DFT results

When the (11-20) surface of FeCoSi4 [R-3m] (7.5 Å film) is calculated with DFT-PBEsol (remark: doubtful), the γ_surf is 1.89 J/m^2.
We ran r2SCAN+rVV10 on the (11-20) surface of YAuZn4 [P6/mmm] (8.8 Å film) (remark: doubtful: it includes the strain energy of another functional's geometry) and found that its γ_surf is 1.35 J/m^2.
We ran DFT-r2SCAN on a D0a NbNi₃(100) slab (8.5 Å thick film) (remark: doubtful: it includes the strain energy of another functional's geometry) and found that its γ_surf is 2.38 J/m^2.
We ran DFT-PBE on a wurtzite CdTe(101̄0) slab [No. 186] (8.1 Å thick film) and found that its γ_surf is 0.17 J/m^2.
We ran SevenNet-0 (machine-learned potential) on an AlIn₄P₃Sb₂(010) slab [No. 8] (4.3 Å thick film) and found that its γ_surf is 0.36 J/m^2.
We ran PET-OMAD-S (machine-learned potential) on the (111) surface of In [Im-3m] (9.9 Å film) and found that its γ_surf is 0.45 J/m^2. In the lab, In (I4/mmm) shows a mean surface energy of 0.63 J/m² (generally measured just below the melting point).
We ran PET-OMAD-S (machine-learned potential) on the (101̄0) face of MgSn₂Br₆ (magnesium tin bromide) [No. 162] (12.2 Å thick film) and found that its γ_surf is 0.17 J/m^2.
When the (100) face of NbWCr₂N₂ (niobium tungsten chromium nitride) [No. 129] (7.5 Å thick film) is calculated with MACE-MPA-0 (machine-learned potential), the γ_surf is 2.51 J/m^2.
When a C₂SiZr(112̄0) slab [No. 186] (8.2 Å thick film) is calculated with revPBE (remark: doubtful: it includes the strain energy of another functional's geometry), the γ_surf is 1.00 J/m^2.
We ran DFT-PBE on the (100) surface of TiIrO4 [Cmmm] (12.7 Å film) (remark: doubtful: it includes the strain energy of another functional's geometry) and found that its γ_surf is 1.26 J/m^2.
We ran CHGNet 0.3.0 (machine-learned potential) on a corundum-type In₂O₃(0001) slab (7.4 Å thick film) and found that its γ_surf is 0.75 J/m^2.
We ran DFT-PBE on the (110) face of Na₂CdSi (sodium cadmium silicide) [No. 216] (12.3 Å thick film) and found that its γ_surf is 0.30 J/m^2.
When a SSeZn₂(101̄0) slab [No. 186] (10.1 Å thick film) is calculated with PET-OMat-S (machine-learned potential), the γ_surf is 0.40 J/m^2.
When a rock-salt CTa(110) slab (4.8 Å thick film) is calculated with DFT-PBEsol (remark: doubtful: it includes the strain energy of another functional's geometry), the γ_surf is 3.77 J/m^2. In the lab, CTa (phase not stated) shows a mean surface energy of 1.29 J/m² (1373 K).
We ran PET-MAD-S 1.6 (machine-learned potential) on the (11-20) surface of α-AgGaO2 [R-3m] (9.0 Å film) and found that its γ_surf is 1.07 J/m^2.
When the (100) surface of LiCuO2 [C2/m] (10.0 Å film) is calculated with PBE+U (remark: doubtful: it includes the strain energy of another functional's geometry), the γ_surf is 0.11 J/m^2.
We ran SevenNet-l3i5 (machine-learned potential) on the (110) surface of LiF [Fm-3m] (4.3 Å film) and found that its γ_surf is 0.80 J/m^2. As measured, LiF (Fm-3m) has a surface energy of 0.34 J/m² (single crystal).
We ran MACE-MPA-0 (machine-learned potential) on the (100) face of TiVO₄ (titanium vanadium oxide) [No. 31] (4.4 Å thick film) and found that its γ_surf is 1.32 J/m^2.
When the (112̄0) face of InAuPdSn intermetallic [No. 156] (4.2 Å thick film) is calculated with DFT-r2SCAN (remark: doubtful: it includes the strain energy of another functional's geometry), the γ_surf is 0.83 J/m^2.
When an alpha-Cr(110) slab (16.1 Å thick film) is calculated with RPBE (remark: doubtful), the γ_surf is 3.18 J/m^2. In the lab, Cr (bcc, Im-3m) shows a mean surface energy of 2.2 J/m².
When an orthorhombic AsCa₃N(001) slab (6.6 Å thick film) is calculated with SevenNet-0 (machine-learned potential), the γ_surf is 0.58 J/m^2.
We ran RPBE on the (11-20) surface of TiCrC2 [R-3m] (8.8 Å film) (remark: doubtful: it includes the strain energy of another functional's geometry) and found that its γ_surf is 2.52 J/m^2.
We ran r2SCAN+D4 on an AsIn₃P₂(100) slab [No. 44] (6.3 Å thick film) (remark: doubtful: it includes the strain energy of another functional's geometry) and found that its γ_surf is 0.80 J/m^2.
We ran DFT-r2SCAN on the (100) face of GaScO₃ (gallium scandium oxide) [No. 12] (12.7 Å thick film) (remark: doubtful: it includes the strain energy of another functional's geometry) and found that its γ_surf is 0.69 J/m^2.